According to DFT (PBEsol), monoclinic Cu₂MgOSe₃Sn in Cm has a D(E) averaged from about 0.2 eV below to about 0.2 eV above E_F of 0.086 states/eV per atom, an arithmetic mean of the Voigt and Reuss shear moduli of 19.80 GPa, a Young's modulus (Voigt–Reuss–Hill average) of 54.24 GPa, a Hill-averaged Poisson ratio of 0.369, a longitudinal sound speed in the polycrystalline material of 4.216 km/s and a transverse acoustic velocity v_T in polycrystalline form of 1.919 km/s. According to MACE-MPA-0 (machine-learned potential), monoclinic GeLa₂MgO₆ in C2/m (remark: without LO-TO splitting) has a top zone-centre optical mode of 652 cm⁻¹. According to PET-OMat-S (machine-learned potential), CaMgSb in I4/mmm has a compression modulus of 42 GPa. At the HSE06 hybrid DFT level, trigonal ordered Cd₀.₂₅Hg₀.₇₅SnSe in P3m1 shows an average volume per atom of 29 Å^3/atom.